Calculated properties

r²SCAN+rVV10 run on P63/mmc RhTe(10-10) on Pnma Cr3C2(001) finished: work of separation = 2.59 J/m², shortest distance across = 2.24 Å, contact potential = -0.00526 eV
HSE06 run on orthorhombic Bi₂GeO₅ (Cmc2₁, orthorhombic) finished: calculated band gap = 3.76 eV [observed: Bi2GeO5 (orthorhombic, Cmc21): optical gap 3.35 eV (powder, nanostructure, from absorption edge near 370 nm, nanosheet microflowers, UV-vis diffuse reflectance)]
r2SCAN run on CoSi on ZnTe(001) finished: interface energy = 1.78 J/m²
r²SCAN+rVV10 with HSE06 band edges run on cubic Si(100) on top of hexagonal SrP(101̄0) finished: valence offset (film less substrate) = -0.217 eV, conduction offset (film less substrate) = -0.237 eV
r²SCAN+rVV10 with HSE06 band edges run on single-layer MoSi₂N₄ on a TiSe₂ electrode (remark: this method failed a lab check: a barrier's change between two contacts, against spectra) finished: electron barrier = 1.79 eV, hole barrier = 0.582 eV
HSE06 + spin-orbit coupling run on In0.125Ga0.875As0.6875P0.3125/Al0.75Ga0.25As on In0.125Al0.875As(110) finished: electron barrier from the first layer into the second = 0.404 eV, hole barrier from the first layer into the second = 0.318 eV, calculated first layer's gap = 1.22 eV, calculated second layer's gap = 1.94 eV
r2SCAN run on Ni₂Si in contact with AlP(110) finished: interface energy = 1.31 J/m²
r2SCAN run on SiO₂/HfO₂ (amorphous, oxide dipole layer with Ag/Sm = 75/25) (remark: a learned potential made the glass) finished: added thickness = 2.15 Å, energy per cation from its crystalline oxide = -0.008 eV
r²SCAN+rVV10 run on cubic YPt₃(100)/cubic HoTl(100) finished: work of separation = 5.15 J/m², shortest distance across = 2.68 Å, contact potential = 1.74 eV
r²SCAN+rVV10 with HSE06 band edges run on F-43m AlAs(110) on C2/m Ga2O3(100) finished: valence offset (film less substrate) = 2.89 eV, conduction offset (film less substrate) = 0.701 eV
a dielectric-dependent hybrid + spin-orbit coupling run on β-Al₀.₂₅In₀.₂₅Ga₁.₅O₃/β-Ga₂O₃ on a (2̄01) β-Al₀.₂₅Ga₁.₇₅O₃ substrate finished: electron barrier from the first layer into the second = -0.0863 eV, calculated first layer's gap = 5.08 eV, calculated second layer's gap = 5.12 eV
r²SCAN+rVV10 run on cubic Ta₃Al₂C(110)/rhombohedral RbDyS₂(0001) finished: shortest distance across = 3.31 Å, interface dipole = 2.47 eV